{"compound": "solid Ru(C20H28) (C20H28 has SMILES CC(C)(C)C([c-]1cccc1)C([c-]1cccc1)C(C)(C)C)", "system": "molecular crystal, space group Pbca, 8 formula units per primitive cell", "method": "rev-vdW-DF2", "⟨Ru–C⟩ [Å]": 2.170, "shortest intermolecular H···H distance [Å]": 2.15, "minimum intermolecular C–H distance [Å]": 2.78, "shortest intermolecular C···C distance [Å]": 3.62, "minimum intermolecular Ru–C distance [Å]": 3.96}
{"compound": "α-PbO2-type TiO2 with 4 V for Ti and 1 Ti vacancy in 12 formula units", "system": "lowest arrangement found, stress-free", "method": "r2SCAN+rVV10", "remark": "this method missed its lab check; another form of the cell is lower in this method; these methods wrongly put other TiO2 phases below rutile; the α-PbO2-type cell's phonons weren't tested", "energy relative to rutile [meV per formula unit]": -19.4}
{"compound": "OH-terminated α-cristobalite SiO2(101) with 4.9 single Si-OH groups per nm²", "system": "band of the bend of OH bonded to Si (mixed with the Si-O stretch of OH bonded to Si; motion of the slab's own bonds; the 3rd highest in wavenumber of 3 such; one mode per cell) at the reacting site before the step B-O-H* + HfCl4 → B-O-HfCl3* + HCl (earlier: BCl3 binds at O-H and loses Cl as HCl, then H2O replaces the grafted group's Cl with OH, releasing HCl (twice)), 1.6 nm² surface cell", "method": "GGA-PBEsol", "remark": "such values missed their lab check in r2SCAN+rVV10", "harmonic frequency [cm-1]": 867}
{"compound": "Na at the Σ9 symmetric tilt boundary with GB plane (114) and tilt axis [1-10] in bcc Mo", "system": "1 solute atom per 0.84 nm²", "method": "r²SCAN", "remark": "this method missed its lab check", "minimum segregation energy over all sites, relative to a substitutional site in bulk Mo (negative if bound) [eV]": -1.75}
{"compound": "amorphous gallium-zinc oxide (5:1 Ga:Zn)", "system": "O atom (bonded to 3 Ga and 1 Zn; 3.99 Å from the defect) at an O vacancy holding one H (charge +1; as H on metal; the missing O was bonded to 3 Ga; nearest metals Ga at 1.7 Å, Ga at 2.7 Å, Ga at 2.8 Å, Ga at 3.1 Å and Ga at 3.4 Å)", "method": "r²SCAN", "remark": "such values missed their lab check; a learned potential made the glass", "oxygen-17 quadrupolar coupling C_Q [MHz]": -2.66, "EFG asymmetry parameter η": 0.51}
{"compound": "am-In2O3", "system": "O atom (bonded to 4 In; 3.46 Å from the defect) at interstitial H (charge -1; as a hydroxyl; nearest metals In at 2.6 Å, In at 2.7 Å, In at 2.8 Å, In at 3.5 Å and In at 3.6 Å)", "method": "r²SCAN", "remark": "such values missed their lab check; a learned potential made the glass; the structure isn't a minimum in HSE06; it may ionize in a larger cell; metals trap two of the electrons, and in HSE06 such forms are almost never as stable as charge +1; includes a lasting rearrangement of the glass", "oxygen-17 quadrupolar coupling C_Q [MHz]": 1.15, "EFG asymmetry parameter η": 0.27}
{"compound": "silicon-rich hydrogenated amorphous silicon nitride (SiN:H) with 13% H (modelled as Si52N56H16)", "system": "reaction Si-H + HBr → Si-Br + H2 of one molecule with one Si-H bond, at one 1.5 Å bond picked for a low transition state and for a low product, with the attacked Si bonded to 1 H, 2 N and 1 Si, and the leaving H to 1 Si", "method": "rev-vdW-DF2 on r2SCAN+rVV10 geometries", "remark": "barely checked against measurements; the glass is a bond-switching model; probably about 0.2 eV too low, to judge by coupled cluster on molecules", "E(TS) − E(free molecule) − E(empty glass) [eV]": -0.12, "activation energy E_a from the lowest-energy pre-reaction state at the bond [eV]": 0.17}
{"compound": "carbon in place of silicon close to where SiO2 meets the polar surfaces of the 4H polytype of SiC", "system": "0.9 Å into the amorphous SiO2 from interface 2, the C face, (000-1), of 4H-SiC against SiO2, at a site bonded to 1 C + 3 O", "method": "HSE", "remark": "one site in one model", "total spin moment in charge state 0 [Bohr magnetons]": 0.00, "d(C–O), shortest bond of the C atom, q = 0 [Å]": 1.377, "net atomic charge on the C atom from IAO population analysis, charge state 0 [e]": 0.63}
{"compound": "BP", "space_group": "F-43m", "system": "In on B's site at the P core of the 30° Shockley partial, Burgers vector 1/6⟨112⟩, line along ⟨110⟩, glide plane (111), core structure: glide set, with its core atoms paired along the line, one defect per 12.8 Å of line", "method": "r²SCAN", "nearest-neighbour distance of In in the bulk, charge state 0 [Å]": 2.32, "Löwdin atomic charge on In in the bulk (q = 0) [e]": 0.24, "V_rel in bulk (charge state 0) [Å3]": 22.2}
{"compound": "NHNH* dissociation to NHN* + H* at the (100) surface of iridium", "method": "r2SCAN+rVV10//rev-vdW-DF2", "remark": "not checked against measurements", "reaction energy with each species adsorbed separately [eV]": 0.09}
{"compound": "the reaction Ru(EtCp)2* → Ru(cyclo[C(CH2CH3)CCHCHCH])(EtCp)* + H* on Ru(10-15) precovered with 5.9 O per nm²", "system": "1.69 nm² cell", "method": "optB88-vdW//rev-vdW-DF2", "remark": "the same calculation in rev-vdW-DF2 missed its lab check on clean surfaces' barriers; the layer rearranges into a higher form than its reference, and a lower one may exist; an adsorbate's ring lies on the surface, and has nearly left its metal; an adsorbed state may be short-lived; the search may have missed a lower arrangement of the layer", "reaction barrier measured from the adsorbed reactant [eV]": 0.77}
{"compound": "amorphous In-Ga oxide (In:Ga = 1:2)", "system": "O atom (bonded to 3 Ga at 1.85 to 1.88 Å), defect-free, quenched sample 8", "method": "HSE06 on r2SCAN geometries", "remark": "such values missed their lab check; a learned potential made the glass", "oxygen-17 quadrupolar coupling C_Q [MHz]": 6.91}
{"compound": "amorphous indium-gallium oxide (2:1 In:Ga)", "system": "O atom (neighbours Ga at 1.86 Å (which has 4 O), Ga at 2.08 Å (4 O), In at 2.13 Å (5 O), In at 2.47 Å (6 O); 2.46 Å from the defect) at an O vacancy (charge 0; the missing O was bonded to 1 In and 2 Ga; nearest metals In at 1.8 Å, Ga at 1.8 Å, Ga at 2.7 Å, Ga at 3.0 Å and In at 3.6 Å), broadening of 1 eV, energy axis shifted so the ZnO peak matches experiment", "method": "r2SCAN with a full core hole", "remark": "not checked against measurements; a learned potential made the glass; the structure isn't a minimum in HSE06; it may ionize in a larger cell", "O K-edge σ_abs at peak 1 of 3 [Mb]": 1.00, "peak absorption cross section at the oxygen K edge (2nd peak out of 3) [Mb]": 0.82, "O K-edge absorption cross section at the 3rd of 3 peaks [Mb]": 0.85}
{"compound": "a-InGaZnO (In:Ga:Zn = 1:1:2)", "system": "Ga atom (bonded to 4 O; 3.32 Å from the defect) at an O vacancy (charge +2; the missing O was bonded to 2 In and 2 Zn; nearest metals Zn at 1.8 Å, In at 2.3 Å, In at 2.3 Å, Zn at 2.8 Å and Ga at 3.3 Å)", "method": "r²SCAN", "remark": "not checked against measurements; a learned potential made the glass; without the cell's charged background, about 0.2 eV higher per unit of positive charge; with the core hole its sign may differ", "Ga 1s XPS binding energy shift (initial-state approximation) referenced to the mean of all Ga sites in the defect-free film [eV]": 0.17, "change in the atom's initial-state Ga 1s binding energy on introducing the defect [eV]": 0.06}
{"compound": "Bi atom inserted into amorphous Ru50Ti50", "system": "relaxation started from the biggest holes in the network, averaged over sites", "method": "PBEsol on r2SCAN geometries", "remark": "not checked against measurements; a learned potential made the glass; other atoms move most in some hops", "E_sol at the TS of the minimum-barrier hop (vs. bulk Bi) [eV]": 1.93}
{"compound": "(-111) facet of monoclinic HfO2 hydroxylated to 2.3 terminal and 2.3 bridging OH sites per nm²", "system": "band of the Hf-F stretch of F bonded to Hf and W (mixed with the symmetric Hf-O stretch of OH bonded to two Hf; the higher in wavenumber of 2 such; 2 modes per cell) at the reacting site after the step O-H* + WF6 → O-WF5* + HF, 1.3 nm² surface cell", "method": "r2SCAN+rVV10", "remark": "such values missed their lab check in r2SCAN+rVV10; other bonds also changed, which the equation doesn't show; the product may have lower forms; less sure, as it couples to atoms that were held", "ν̃_harm of the band's lowest-wavenumber component [cm-1]": 487, "harmonic frequency ω of the band's highest-frequency mode [cm-1]": 499}
{"compound": "the reaction SiI3OCH(CH3)2* → CH3CH(CH3)O* + SiI3* on Si/Ti-terminated C54-TiSi2(131) (axes a < b < c)", "method": "harmonic transition-state theory on RPBE//rev-vdW-DF2", "remark": "it probably has a faster way to split", "log10 of the reverse reaction rate per site in s⁻¹ at unit coverages and 300 °C": -2.5, "log10 of the reaction probability per gas-surface collision at 300 °C": -1.2}
{"compound": "LaAlO3 in non-crystalline form", "system": "reaction La-O + HBr → La-Br + H-O of one molecule with one La-O bond, pristine state, typical 2.36 Å bond, attacked La [8 O], leaving O [4 La, 106°, 106° and 112° to the bond]", "method": "r2SCAN+rVV10", "remark": "a learned potential made the glass", "atoms-in-molecules (AIM) charge on the La undergoing attack [e]": 2.16, "q_Bader(leaving O) [e]": -1.35}
{"compound": "amorphous gallium-zinc oxide (2:1 Ga:Zn)", "system": "Ga atom (bonded to 4 O; 3.80 Å from the defect) at an O vacancy holding two H (charge 0; as two H on metals; the missing O was bonded to 2 Ga and 2 Zn; nearest metals Ga at 2.2 Å, Ga at 2.4 Å, Zn at 2.5 Å, Zn at 2.6 Å and Ga at 3.6 Å)", "method": "r²SCAN", "remark": "such values missed their lab check; a learned potential made the glass; the sign means little, as η is near 1", "⁷¹Ga quadrupolar coupling constant C_Q [MHz]": -13.1, "EFG asymmetry parameter η": 0.90}
{"compound": "Y2O3 in its bulk form", "space_group": "Ia-3", "system": "etch reaction 1/2 Y2O3(s) + 3 HCl(g) + CH3CN(g) → YCl3(CH3CN)(g) + 1.5 H2O(g)", "method": "rev-vdW-DF2//r2SCAN+rVV10", "remark": "only r2SCAN+rVV10 has a lab check's verdict", "overall reaction energy per atom removed [eV]": -0.15}
{"compound": "clean Pd(111) surface", "system": "C atom (in C2H5; bonded to 2 H and C, and to Pd of the surface; one of 2 alike) of reacted GaEt3 (split into C2H5Ga (on Pd) and 2 × C2H5 (on Pd)), surface concentration Γ = 0.95 nm⁻²", "method": "r2SCAN ΔSCF on r2SCAN+rVV10 geometries", "remark": "not checked against measurements; other products may be lower", "core-level C 1s binding-energy shift (relative to C bonded to 2 H, C and Ga in gaseous GaEt3, after adding the adsorbate-free surface's work function) [eV]": -1.03, "initial-state part of the C 1s shift (relative to C bonded to 2 H, C and Ga in gaseous GaEt3, after adding the adsorbate-free surface's work function) [eV]": 1.96, "final-state (screening) part of the C 1s shift (relative to C bonded to 2 H, C and Ga in gaseous GaEt3, after adding the adsorbate-free surface's work function) [eV]": -2.99}
{"compound": "Sb adatom on single-layer 1T-PtS2", "method": "HSE06+D3(BJ)//r2SCAN+rVV10", "remark": "not checked against measurements; functionals disagree on its spin", "E_b of the adatom relative to the free atom (negative = bound) [eV]": -0.752}
{"compound": "amorphous In-Zn oxide (In:Zn = 1:2)", "system": "O atom (bonded to 1 In and 3 Zn; 2.90 Å from the defect) at an O vacancy (charge +2; the missing O was bonded to 1 In and 3 Zn; nearest metals Zn at 2.5 Å, In at 2.8 Å, Zn at 2.9 Å, Zn at 3.0 Å and Zn at 3.1 Å)", "method": "HSE06 on r2SCAN geometries", "remark": "such values missed their lab check; a learned potential made the glass; the sign means little, as η is near 1", "oxygen-17 quadrupolar coupling C_Q [MHz]": -2.88}
{"compound": "the gas-phase protolysis In(NH2)2F + NH3 → In(NH2)3 + HF", "method": "CCSD(T)//ωB97X-D3(BJ)", "Δ_rH(298 K) [kJ mol⁻¹]": 55.4}
{"compound": "near-interface C dangling bond (three C–Si back bonds) in Al2O3/4H-SiC(0001) after F addition", "system": "distance from interface 2 1.0 Å, within 4H-SiC, (000-1) C-face in contact with Al2O3", "method": "TASK", "remark": "one site in one model; a lower structure may be missing; the passivant doesn't stay bonded at the defect; the defect moves or rebonds away from this site; its depth differs with its charge; the same calculation in HSE06 missed its lab check", "thermodynamic transition level ε(0/-1) relative to the 4H-SiC valence band maximum [eV]": 0.30}
{"compound": "zircon (O4SiZr)", "system": "pair made of substitutional Y on the Zr site and interstitial H, charge -1, spin 1/2, about C1 symmetry, nucleus: Y with 8 O at 2.22 to 2.50 Å, part of the defect, 3.74 Å from the atom with the most spin", "method": "HSE", "remark": "hardly checked against measurements for such a metal; this charge is never the stable one; the isotropic part lacks core polarization", "smallest-magnitude principal value of the ⁸⁹Y hyperfine tensor [MHz]": -0.03, "intermediate-magnitude principal component of A(⁸⁹Y) [MHz]": 0.18, "largest-magnitude principal value of the ⁸⁹Y hyperfine tensor [MHz]": 0.19}
{"compound": "polar orthorhombic (Pca21) HfO2 with C on 1.56% of the anion sites and compensating vacancies on 1.56% of the O sites", "system": "stress-free, Hf32CO62 cell", "method": "LDA", "remark": "not checked against measurements", "mean electronic dielectric constant": 5.31}
{"compound": "a-InGaZnO (In:Ga:Zn = 10:1:1)", "system": "O atom (neighbours In at 2.07 Å (which has 5 O), In at 2.12 Å (6 O), In at 2.13 Å (6 O); 2.69 Å from the defect) at interstitial H (charge -1; as H on metal; nearest metals In at 1.8 Å, Ga at 2.3 Å, In at 2.9 Å, In at 2.9 Å and In at 3.7 Å)", "method": "LAK on r2SCAN geometries", "remark": "such values missed their lab check; a learned potential made the glass; usually not the lowest form at this charge; the sign means little, as η is near 1", "oxygen-17 quadrupolar coupling C_Q [MHz]": -3.33, "EFG asymmetry parameter η": 0.99}
{"compound": "initially clean Al(111) surface with F at a coverage of 21.8 × 10¹⁴ cm⁻²", "system": "recoil ejection of AlF from the surface, kick along the outward normal to the entire AlF group with the ligands it shares with neighbours, 3 Al–Al, 5 Al–F and 1 F–Al surface bonds, Al 1.01 Å beneath the top atom, cell area 0.83 nm², 0 K", "method": "PBEsol on r2SCAN geometries", "remark": "the same calculation in r2SCAN missed its lab check on differences between elements' cohesive energies", "energy to remove a neutral AlF fragment to infinity without any relaxation [eV]": 10.21}
{"compound": "La2O3 in non-crystalline form", "system": "reaction La-O + H2O → La-OH + H-O of one molecule with one La-O bond, one representative scissile bond (2.34 Å), attacked La centre bound to 7 O, leaving-group O bound to 4 La at 96°, 102° and 102° to the scissile bond", "method": "rev-vdW-DF2 on r2SCAN+rVV10 geometries", "remark": "not checked against measurements; a learned potential made the glass; other bonds change too; the search is unsure in glasses with a metal", "relative energy ΔE of the reactant complex (free gas + empty glass = 0) [eV]": 0.35}
{"compound": "PtF6* + Si(CH3)3* → PtF5* + SiF(CH3)3* on Pt(111)", "method": "harmonic transition-state theory on rev-vdW-DF2", "remark": "this method missed its lab check on barriers; the saddle is only one stage's, and another may be higher; DFT didn't follow the whole path", "log10 of the reverse reaction rate per site in s⁻¹ at unit coverages and 300 °C": -5.9}
{"compound": "rock-salt MgO", "system": "pair made of substitutional Ti on the Mg site and an O vacancy, charge +1, spin 1/2, about C2v symmetry, nucleus: O with 6 Mg at 2.09 to 2.11 Å, 4.67 Å from the atom with the most spin, mean of 2 alike", "method": "r2SCAN on HSE06 geometries", "remark": "in a test radical the isotropic part was over 25% off the all-electron value", "isotropic ¹⁷O hyperfine constant A_iso [MHz]": 2.76, "anisotropic ¹⁷O hyperfine coupling constant b (A∥ = a + 2b) [MHz]": 0.23}